Simulation summary

Calculations on VWCu2 in Cmmm with TPSS yield a ΔE_f of 0.26 eV/atom.

With PBE0, we obtain for Zn₂SSe in P3m1 (+2.25% uniaxial strain along [0001], other dimensions held) a calculated smallest direct gap of 3.145 eV.

Calculations on SrMgAgSn₂ in I-4m2 (+3% uniaxial strain along [001]) with SevenNet-l3i5 (machine-learned potential) yield a frequency of the lowest Γ-point optical mode (negative values denote imaginary frequencies) of 23.35 1/cm.

With PET-OMat-S (machine-learned potential), we obtain for YCuAg in Cmcm a bulk modulus B of 76 GPa.

With r2SCAN+rVV10, we obtain for vanadium monohydride (VH) in Cccm a calculated electronic band gap of 0.00 eV.

With PET-OMAD-S (machine-learned potential), we obtain for PdCu2Ag in P4/mmm (remark: without LO-TO splitting) an ω_max(Γ) of 224 1/cm.

Measurements on Si0.5Ge0.5 (alloy, amorphous) find an optical gap of 1.43 eV (film, hydrogenated a-Si,Ge:H, about 50 at.% Ge, magnetron sputtered, Tauc plot). Calculations on SiGe in P3m1 with HSE06 yield a calculated electronic band gap of 1.02 eV.

With HSE06, we obtain for SrGaBS₄ in P4/nbm (remark: doubtful) a direction-averaged hole mass m_h (harmonic mean) of 0.702 m_e.

Calculations on Zn₄AlGa₃O₁₀ in Fmm2 with MACE-MPA-0 (machine-learned potential) yield a frequency of the lowest Γ-point optical mode (negative values denote imaginary frequencies) of -245.0 1/cm.

With PBEsol, we obtain for Mg₂La₂Pd in I4/mmm a frequency of the lowest Γ-point optical mode (negative values denote imaginary frequencies) of 49.46 1/cm.

With LDA, we obtain for SnIn in C2/m a DOS near E_F (about ±0.2 eV) of 0.473 states/eV per atom and a ⟨v_F⟩ of 12.93 10⁵ m/s.

With HSE06, we obtain for Sr2P2O7 in C2/m a calculated electronic band gap of 6.74 eV.

Calculations on Ag2CdSiSe2Te2 in C2 with SCAN+rVV10 yield a direction-averaged hole mass m_h (harmonic mean) of 0.334 m_e.

Calculations on CaSF in C2/m with LDA (remark: without LO-TO splitting) yield an ω_max(Γ) of 518 1/cm.

Calculations on In₂AlBP₄ in Amm2 with HSE06 yield a calculated smallest direct gap of 0.991 eV.

With PBEsol, we obtain for CsScTe₂ in R3m a C13 of 19.96 GPa, a C33 of 67.35 GPa, a C44 of 19.86 GPa, a Voigt-Reuss-Hill Poisson ratio ν_VRH of 0.261, a speed of sound (longitudinal, polycrystalline) of 3.282 km/s and a transverse elastic wave velocity in the polycrystal of 1.867 km/s.